At the ωB97M-V/SMD//B3LYP-D4 with no outer waters level, aqueous [TaO(C6H5O7)(OH)2]²⁻ (distorted octahedral, singlet, ligand bound by 1 alcohol O and 2 carboxyl O, protonated at carboxyl O; ligand, in any protonation state: citrate) shows an intrinsic atomic orbital (IAO) charge of the Ta atom of 1.87 e, an IAO charge on the citrate ligand of -2.10 e, a mean IAO charge of the hydroxo ligands of -0.46 e, a q$_{IAO}$(O$_{oxo}$) of -0.84 e and an IAO partial charge of the most positively charged hydrogen atom of 0.398 e.